Simulation summary

DLPNO-CCSD(T)/CBS//B3LYP-D4 plus ωB97M-V/SMD solvation run on the aqueous cleavage of the Si-O bond of SiF3-OSi(OH)3 (a cluster model of SiO2) by HF2⁻, 1 further explicit water, etchant at 1 mol/L, associative path (remark: this method missed its lab check; with so few waters the separated reactants lie too high, so the etchant seems too reactive) finished: ΔG(separated reactants → adduct IM3) at 25 °C = -38.3 kJ mol⁻¹, ΔG(isolated reactants → Si–O cleavage TS4) at 25 °C = -28.7 kJ mol⁻¹, product-complex free energy at 25 °C, referenced to the free reactants = -45.3 kJ mol⁻¹
PBEsol run on amorphous Si3N4 with 4.3 NH2 and 4.3 NH per nm², band of the bend of NH bonded to Hf and two Si (the higher in wavenumber of 2 such; one mode per cell) at the reacting site after the step N-H* + Hf(NMe2)4 → N-Hf(NMe2)3* + HNMe2, 1.2 nm² cell (remark: not checked against measurements; one small patch, and a learned potential made the glass; the product may have lower forms; rough, from few k-points) finished: in-plane infrared intensity I_x + I_y per cell = 250 km/mol
RPBE//r2SCAN+rVV10 run on fluorinated (111) facet of bixbyite-phase Y2O3 with 3.1 bridge-bonded F per nm², etch step *YF + HF(g) → *YF-F + H (on 1 O), where F is shared with Y and Y (HF splitting its H-F bond), at a site with one Y that starts bonded to O at 2.21, O at 2.27, O at 2.30, O at 2.32, O at 2.34 and F at 2.40 Å, 1.94 nm² cell (remark: not checked against measurements) finished: energy of reaction (infinitely separated reactants to product) = -1.02 eV
PBE0-D3(BJ)/SMD//B3LYP-D4 run on reaction of H3PO4 with Hf(OH)2F–OHf(OH)3 (model compound for HfO2) that cleaves the Hf–O linkage in aqueous solution, with 3 extra explicit water molecules and 1 M etchant, route where the new group first attaches to the metal (remark: this method missed its lab check; includes the metal's uptake of water; the metal may hold too few waters; forms with a further bridge, which can be much lower, were left out) finished: product-complex free energy at 25 °C, referenced to the free reactants = -108.9 kJ mol⁻¹
rev-vdW-DF2 run on hydroxylated monoclinic ZrO2(001) (bridging OH density 7.5 nm⁻²), band of the O-H stretch of hydrogen-bonded OH bonded to two Zr (one mode per cell) at the reacting site after the step O-H* + HfCl4 → O-HfCl3* + HCl, cell area 1.1 nm² (remark: the product may have lower forms) finished: avg. bond length (stretching bonds) = 1.006 Å
r2SCAN+rVV10 run on OH–Si(111) with one OH on every atop site, band of the bend of OH bonded to Hf and Si (2 modes per cell) at the reacting site after the step O-H* + HfCl4 → O-HfCl3* + HCl, cell area 1.2 nm² (remark: an idealized termination; the product may have lower forms) finished: harmonic band position averaged over modes with intensities as weights = 1045 cm^-1, harmonic frequency with H replaced by D = 782 cm^-1
LAK + Landauer transport run on Ru_Si substitutional defect at the (011) twin boundary of MnP-type NiSi, number of solute atoms per unit GB area = 3.01 nm⁻² (remark: the same calculation in r2SCAN missed its lab check on pure metals' clean boundaries; the solute changed the boundary's structure; may not be converged) finished: solute contribution to the specific grain boundary resistance = 0.86 fΩ m², specific resistance = 2.74 fΩ m², mean electron reflection probability = 60.6 %, Landauer–Büttiker conductance per unit area = 0.2207 ×10¹⁵ S/m²
HSE06 on r2SCAN geometries run on a-GaZnO (Ga:Zn = 5:1), Ga atom (bonded to 5 O at 1.85 to 2.02 Å), melt-quench model no. 4, without defects (remark: such values missed their lab check; a learned potential made the glass; the sign means little, as η is near 1) finished: NQCC C_Q for Ga-71 = 12.0 MHz